- Ta5N6 (P6_3/mcm), neutral N vacancy, referenced to elemental N: r2SCAN (remark: not checked against measurements; the real crystal is probably full of vacancies, unlike this ideal one) formation energy 2.53 eV
- TiTaN2 (I4_1/amd), neutral N vacancy, referenced to elemental N: RPBE on rescaled r2SCAN geometries (remark: not checked against measurements; the real crystal is probably full of vacancies, unlike this ideal one) formation energy 1.52 eV
- MoSi2 (I4/mmm), neutral Si vacancy, referenced to elemental Si: PBEsol on rescaled r2SCAN geometries (remark: not checked against measurements; vacancy energies converge slowly with the cell's size in this crystal) formation energy 2.59 eV